Calculated properties

r²SCAN+rVV10 gives Ag2SeO3 (No. 157) an effective mass of electrons of 0.65 m_0.

DFT-r2SCAN predicts that NaLuS2 (R-3m) has an effective mass of electrons of 0.54 m_0.

DFT-r2SCAN predicts that ordered MoTe0.5Se1.5 (No. 156) has an effective mass of electrons of 0.66 m_0.

r²SCAN+rVV10 predicts that InSeBr (No. 156) has an effective mass of electrons of 0.21 m_0.

DFT-r2SCAN predicts that layered perovskite Ta2SrK2O7 has an effective mass of electrons of 0.47 m_0.

r²SCAN+rVV10 gives Sr5Sb2O2 (No. 55) an effective mass of electrons of 0.42 m_0.

DFT-r2SCAN gives Tl5S2I (No. 140) an effective mass of electrons of 0.24 m_0.

DFT-r2SCAN gives Li2TlBO3 (Pmmn) an effective mass of electrons of 0.54 m_0.